Simulation summary

A germanium dopant on a gallium site (GeGa) (site 6 of 7) in Ga7P6As (#160) (1 of 21 replaced) was studied in HSE12 (remark: doubtful), where its total magnetic moment per cell equals 0.500 μB and its largest on-site spin moment equals 0.060 μB.

An aluminum dopant on a zinc site (AlZn) in Zr3Pt2PdZn3 (#157) (1 of 9 replaced) was studied in DFT-HSE06, where its electronic DOS in a window of about ±0.4 eV centered on the Fermi energy equals 0.490 states/eV per atom.

The (110) facet of HfPd2Au (#123) (9.7-Å-thick slab) was studied in DFT-r2SCAN, where its mean nearest-neighbor separation equals 2.718 Å, its separation of the film's two opposite outermost atomic planes equals 7.668 Å and its minimum interatomic distance equals 2.671 Å.

Within DFT-HSE06, a neutral cobalt-on-hafnium antisite (CoHf) in HfCo5 (#216) (Co-rich limit, 24-atom supercell) (remark: doubtful: it includes the strain energy of another functional's geometry) is found to have an energy of formation of -0.84 eV.